Simulation summary

Task: estimate the r²SCAN+rVV10//rev-vdW-DF2 result for MoO2I2 adsorbed on Mo(321) (remark: the same calculation in rev-vdW-DF2 missed its lab check on binding energies).
Answer: harmonic Gibbs free energy of adsorption at 10 Pa and 200 °C -6.38 eV, harmonic Gibbs free energy of adsorption at 10 Pa and 300 °C -6.09 eV and harmonic Gibbs free energy of adsorption at 10 Pa and 400 °C -5.80 eV